Simulation summary

Within rev-vdW-DF2//r2SCAN+rVV10, the reaction NH3(g) → N(surface) + 3/2 H2(g) on initially unpassivated niobium (110) surface with nitrogen adsorbed to an areal density of 1.1 atoms/nm² (0.92 nm^2 surface supercell) (remark: r2SCAN+rVV10 missed its lab check) is found to have a mean reaction energy (from zero up to this coverage) of -2.03 eV.

Within r2SCAN with semicore states, an O atom (bonded to 1 In, 1 Ga and 2 Zn at 1.88 to 2.41 Å) in amorphous In-Ga-Zn oxide (In:Ga:Zn = 2:1:3) (defect-free, quenched sample 6) (remark: such values missed their lab check; a learned potential made the glass) is found to have a quadrupole coupling C_Q of ¹⁷O of -2.63 MHz.

A Zn atom (bonded to 4 O; 3.23 Å from the defect) at an O vacancy (charge +2; the missing O was bonded to 1 Ga and 2 Zn; nearest metals Zn at 2.0 Å, Ga at 2.0 Å, Zn at 2.2 Å, Ga at 3.2 Å and Zn at 3.2 Å) in amorphous Ga-Zn mixed oxide with a molar Ga-to-Zn ratio of 1:2 was studied in HSE06 on r2SCAN geometries (remark: such values missed their lab check; a learned potential made the glass; includes a lasting rearrangement of the glass), where its quadrupole coupling C_Q of ⁶⁷Zn equals -9.3 MHz.

Within HSE06 on r2SCAN geometries, an O atom (bonded to 4 In; 3.51 Å from the defect) at an O vacancy (charge 0; the missing O was bonded to 2 In and 1 Ga; nearest metals In at 1.6 Å, Ga at 1.7 Å, In at 2.6 Å, In at 3.3 Å and In at 3.6 Å) in amorphous In-Ga mixed oxide with a molar In-to-Ga ratio of 2:1 (remark: such values missed their lab check; a learned potential made the glass) is found to have a quadrupole coupling C_Q of ¹⁷O of -1.95 MHz.

The mean spectrum of 56 random O atoms in amorphous phase of In-Ga-Zn-O with 5:1:6 cation stoichiometry (undefected, smeared by 1 eV, with the energy correction that puts the ZnO peak at its measured position) was studied in r2SCAN with a full core hole (remark: not checked against measurements; a learned potential made the glass), where its peak cross-section of the O K-edge absorption (1st of 2 peaks) equals 0.91 Mb and its peak cross-section of the O K-edge absorption (2nd of 2 peaks) equals 0.74 Mb.

Within DFT-HSE06, the V_Si-H complex near the interface of SiO₂ on polar 4H-SiC faces (0.7 Å from the SiO₂/4H-SiC(0001) Si-face interface (interface 1), on the 4H-SiC side) (remark: one site in one model; the passivant doesn't stay bonded at the defect; the defect moves or rebonds away from this site; includes a wider rearrangement of the stack; its depth differs with its charge; this method missed its lab check) is found to have a transition level above valence band of 4H-SiC (+3/0) of 0.98 eV.

The etch step *Ga + *NH2 + HF(g) + HF(g) → *Ga-F + HF(g) + NH3(g) (HF turning NH2 into NH3, with a second HF as the proton's relay) on (0001)-oriented GaN whose top Ga sites are 75% NH₂-covered and otherwise NH₃-covered (1.05 nm^2 surface supercell) was studied in HSE06-D3(BJ)//r2SCAN+rVV10 (remark: not checked against measurements; a barrierless path may exist; a higher saddle may lie on the way; the polar slab has an unscreened field; the saddle covers only a later part of the step; the saddle covers only part of the step), where its reverse barrier (from the adsorbed products) equals 0.18 eV.

Within LAK on r2SCAN geometries, an H atom (neighbours In at 1.84 Å (which has 4 O), In at 2.29 Å (5 O); nearest O at 2.47 and 2.47 Å) at interstitial H (charge -1; as H on metal; nearest metals In at 1.8 Å, In at 2.3 Å, Ga at 2.4 Å, Ga at 2.7 Å and Ga at 3.1 Å) in amorphous phase of In-Ga-Zn-O with 1:3:2 cation stoichiometry (remark: such values missed their lab check, which had only other elements; a learned potential made the glass; usually not the lowest form at this charge; includes a lasting rearrangement of the glass) is found to have a quadrupole coupling C_Q of ²H of 0.050 MHz and a field-gradient asymmetry η of 0.21.

Within DFT-r2SCAN, S-doped BAs (F-43m, 5.7×10²⁰ cm⁻³, 1.56% of As sites substituted) (neutral dopants in a periodic supercell, undoped r2SCAN lattice parameters) (remark: not checked against measurements) is found to have a mean linear lattice strain if the cell were freed of -0.076 %, a linear lattice strain per dopant density of -1.34 Å³ and a calculated change in the band gap from the dopants' lattice strain alone of -0.002 eV.

tantalum trialuminide (I4/mmm, tetragonal) (D0₂₂, compression along [100] with every stress except the axial one relaxed) was studied in DFT-r2SCAN, where its true compressive stress (at 11% compressive strain) equals 21.4 GPa, its true compressive stress (at 11.6% compressive strain) equals 21.4 GPa, its true compressive stress (at 12% compressive strain) equals 21.3 GPa, its true compressive stress (at 12.5% compressive strain) equals 21.0 GPa, its true compressive stress (at 13% compressive strain) equals 20.3 GPa and its true compressive stress (at 14% compressive strain) equals 16.7 GPa.

Within transition-state theory on r2SCAN+rVV10, a single Ni adatom on Cu(110) (remark: this method missed its lab check on barriers) is found to have a rate per path of hopping in the second easiest direction (25 °C) of 4.6e-13 s⁻¹, a rate per path of hopping in the second easiest direction (100 °C) of 4.8e-08 s⁻¹, a rate per path of hopping in the second easiest direction (250 °C) of 0.025 s⁻¹ and a rate per path of hopping in the second easiest direction (400 °C) of 37 s⁻¹.

Within DFT-r2SCAN, a sulfur–vacancy defect pair (S_As–V_Ga) in CuAu-type InGaAs₂ (In/Ga ordered on alternating (001) planes (real alloy mostly random), charge state -2, Cs symmetry) is found to have a bond length S-Ga (at the defect, 64-site cell, one k-point) of 2.364 Å and a net spin moment of 0 μB.